At the r²SCAN level, Pd at the Mo(110)/TiN(001) coincidence interface (most stable site, one solute atom per 0.84 nm², matched at 12:10 surface cells, rotated by 26.2°, TiN strained by -1.9% and -4.1%) (remark: an idealized interface, with no sites tried inside the TiN) shows a distance between the palladium solute and its closest nitrogen neighbor of 2.17 Å, a distance between the palladium solute and its closest molybdenum neighbor of 2.64 Å, a distance between the palladium solute and its closest titanium neighbor of 2.78 Å, a QTAIM charge of the Pd solute of -0.76 e and a site volume of the Pd solute from Voronoi tessellation of 17.1 Å³.